{"compound": "Ba2HFBr2", "space_group": "P-4m2", "method": "PET-MAD-S 1.6+D3(BJ) (machine-learned potential)", "elastic modulus C44 [GPa]": 19.81, "Poisson's ratio (Hill)": 0.275, "longitudinal sound velocity v_l (polycrystalline) [km s⁻¹]": 3.569, "polycrystalline transverse sound velocity [km s⁻¹]": 1.987, "Debye temperature (elastic) [K]": 225.4}
{"compound": "As4O2SeS3", "space_group": "P1", "method": "HSE06+D3(BJ)", "E_f [eV atom⁻¹]": -0.5}